| Crystal | Space group | System | Theory | Remark | Result |
|---|---|---|---|---|---|
| hydrogenated a-SiCN containing 21 atom % H (Si46N32C26H28 supercell) | - | reaction Si-H + HBr → Si-Br + H2 of one molecule with one Si-H bond, one site selected for low TS energy, d(Si–H) = 1.49 Å, attacked Si with 1 H and 3 C neighbors, leaving H with 1 Si | r2SCAN on r2SCAN+rVV10 geometries | barely checked against measurements; the glass is a bond-switching model; this glass's gap and easiest reactions may be those of defects; probably about 0.2 eV too low, to judge by coupled cluster on molecules | transition-state energy (relative to the free gas and the empty glass) 0.96 eV; activation barrier (from the molecule's lowest state beside the bond) 0.76 eV |
| 4H-SiC | - | Au at an interstitial site, 4H structure, charge state +1, at the silicon site coordinated by 4 carbon atoms at 1.89 to 1.90 Å | DFT (r2SCAN) | - | Bader charge of Si (one atom 3.9 Å from the defect's centre) 2.75 e; Bader charge of Si (mean over 2 atoms 4.7 Å from the defect's centre) 2.70 e |
| bare (110) face of GaAs | - | C atom (bonded to 3 H and Ga; C-Ga 1.96 Å) of intact adsorbed GaMe3, adsorbed at an areal density of 0.74/nm² | r2SCAN+rVV10 | at best metastable, as a reacted form is lower | bond length C-H 1.09 Å; height above the adsorbate-free surface's top heavy atom 3.5 Å |
| hexagonal wurtzite Al0.75Y0.25N(0001) slab between the Hf-terminated (111) surfaces of two HfN electrodes shorted together | - | single-domain film of 8 cation layers, zigzag-chain ordering of the minority cation, abrupt interfaces, rocksalt HfN coherently strained to the film | RPBE on r2SCAN+rVV10 geometries | the same calculation in HSE06 missed its lab check | electron barrier (interface that the polarization points away from) 0.42 eV; electron barrier (interface that the polarization points toward) 0.91 eV; hole barrier (interface that the polarization points away from) 2.44 eV; hole barrier (interface that the polarization points toward) 1.95 eV |
| β-Si3N4(0001) with OH and NH coverages of 6.0 and 6.0 nm⁻² | - | etch step (*N)2(*NH)SiF + HF(g) → (*N)(*NH)SiF2 + *NH (HF breaking the Si-N back bond (to *N)), cell area 1.50 nm² | HSE06-D3(BJ)//r2SCAN+rVV10 with a CCSD(T) cluster correction | r2SCAN+rVV10 missed its lab check on barriers; a higher saddle may lie on the way; the saddle may be that of another motion; the surface is metastable, as it has a lower form | activation barrier (from the adsorbed state) 1.42 eV |
| non-crystalline In–Ga–Zn oxide with [In]:[Ga]:[Zn] = 3:1:2 | - | Ga atom (with a share of the trapped electrons; neighbours O at 1.88, 1.88, 2.08 and 2.14 Å; nearest metal In at 2.71 Å; 1.79 Å from the defect) at an O vacancy with one H 2.3 Å away (charge -1; as H on metal; the missing O was bonded to 3 In and 1 Ga; the metals nearest to the vacant site are Ga at 1.8 Å, In at 2.1 Å, In at 2.3 Å, In at 2.7 Å and Zn at 3.0 Å) | DFT (r2SCAN) | such values missed their lab check; a learned potential made the glass; the structure isn't a minimum in HSE06; it may ionize in a larger cell; metals trap two of the electrons, and in HSE06 such forms are almost never as stable as charge +1; the sign means little, as η is near 1 | quadrupole coupling C_Q of ⁷¹Ga -18.4 MHz; field-gradient asymmetry η 0.97 |
| cubic Pt | Fm-3m | Pt-site Hf at the energy barrier top for 1/6[11-2] shear on (111) | DFT (r2SCAN) | not checked against measurements | segregation energy (on the site nearest the fault plane, negative if bound) -0.103 eV; segregation energy (on the lowest site near the fault, negative if bound) -0.136 eV; change in the fault energy per 1% of sites (estimated for a dilute random solution) -10.2 mJ/m² |
| C | Fd-3m | Ge on C's site next to interstitial H, net spin 1 μB at charge 0 and 0 μB at charge -1, in a metastable form at charge 0 | DFT (r2SCAN) | the pair isn't bound at some charges; this method missed its lab check | transition level above valence band (0/-1) 3.33 eV; transition level below conduction band (0/-1) 1.03 eV |
| N_O-H complex near the a-SiO2/a-InGaZnO4 interface | - | z = 6.5 Å into amorphous InGaZnO4, with z = 0 at interface 1 | HISS | one site in one model; the passivant doesn't stay bonded at the defect; includes a wider rearrangement of the stack; an unsure charge correction; not checked against measurements | binding energy (positive if bound) relative to a free H atom (charge +2 before and after) 3.01 eV |
| bare TiN(100) | - | Cl atom (bonded to Ti of the surface) of the adsorbed product of the step TiCl4 → TiCl3* + Cl*, coverage 0.86 per nm² | PBEsol ΔSCF on r2SCAN+rVV10 geometries | its lab check passed, but had no case like this; not fully relaxed in its magnetic state; the product may have lower forms | core-level Cl 2p3/2 binding energy (from the Fermi level, calibrated to one measured line) 198.00 eV |
| shorted capacitor of wurtzite Al0.67Sc0.33N (0001) on Mo(110) and under Ti-ended TiN(111) | - | 8 cation planes thick, ordered alloy with zigzag chains of the rarer cation, bcc Mo and rock-salt TiN strained to fit the film, abrupt single-domain model, polarized toward the top interface | PBEsol with a finer k-mesh on r2SCAN+rVV10 geometries | the same calculation in HSE06 missed its lab check; the top electrode is strained by up to 5.6% | electron barrier (interface that the polarization points away from) 0.88 eV; electron barrier (interface that the polarization points toward) 1.50 eV; hole barrier (interface that the polarization points away from) 2.03 eV; hole barrier (interface that the polarization points toward) 1.41 eV |
| pristine anatase TiO2(101) | - | ordered monolayer of the thiol C6H5F9S (R-SH → RS* + H*, R = 1H,1H,2H,2H-perfluorohexyl, H* on a surface anion), molecular coverage 3.45 nm⁻², 2 per periodic cell | BEEF-vdW on rev-vdW-DF2 geometries | this kind of calculation missed its lab check; such changes were mostly too negative; protons moved, so the layer isn't quite the equation's product | change in work function on coating (the step in the vacuum level, with no band bending) -0.52 eV |